Q: What does r²SCAN+U+rVV10 shifted to the HSE06 gap give for FrKMnCl₄ in P2₁/m?
A: The onset of direct absorption at 1 per μm is 5.46 eV, the calculated onset above band gap is 0.26 eV, the onset of direct absorption at 10 per μm is 6.56 eV, the direct absorption at 589 nm is 0.00 per μm and the efficiency of an ideal solar cell 0.5 μm thick by direct absorption is 0.0 %.